crystal & space group & system & theory & result \\
\hline
(10$\bar{1}$0)-oriented Pb$_{2}$Sn$_{2}$S$_{3}$Se surface & #166 & 3.6 Å thick film & DFT (PBEsol) & electron affinity 4.15 eV \\
(10$\bar{1}$0)-oriented Ni3Sn-type Ti$_{3}$In surface & - & 10.1 Å thick film & DFT-LDA & calculated band gap 0.00 eV \\